Calculated properties

According to r2SCAN, cubic FeOsTi2 (space group Fm-3m, no. 225) has a density of 10.30 g/cm³, a cohesive energy of 6.05 eV per atom and a density of states at the Fermi level of 0.177 per eV per atom.

At the PBE level, V3Pd2H3 (space group I4/mmm) shows a density of 7.89 g/cm³, an E_hull (compound itself excluded from the hull) of 55 meV per atom, a cohesive energy of 3.97 eV per atom and a density of states at the Fermi level of 0.89 per eV per atom.

According to r2SCAN+rVV10, Al3RhO6 (space group R-3) has a density of 5.16 g/cm³, an E_hull (compound itself excluded from the hull) of 57 meV per atom and a cohesive energy of 6.12 eV per atom.

According to r2SCAN, orthorhombic NNaSeZr (space group Pmmn, no. 59) has a density of 4.58 g/cm³, an E_hull (compound itself excluded from the hull) of -15 meV per atom and a cohesive energy of 5.19 eV per atom.